Simulation summary

Ac2ZnMnO6 in C2/m by r2SCAN+rVV10 => largest local spin magnetic moment μ_spin 2.629 μ_B
thortveitite-type scandium pyrogermanate, (110) facet, 15.4 Å film by r2SCAN+D3(BJ)-ATM => ionization potential (IP) 7.6 eV
TiAu, (100) film, about 14 Å thick, with Ag for the outermost Au by GGA-PBEsol => mean nearest-neighbour distance 2.768 angstrom, out-of-plane distance between the outermost atoms 11.70 angstrom, minimum distance d_min from a substitution site to any atom in the rest of the slab 2.816 angstrom
Ta5WMo6 in Immm, (001) surface, 6.8 Å film by r²SCAN => WF 4.7 eV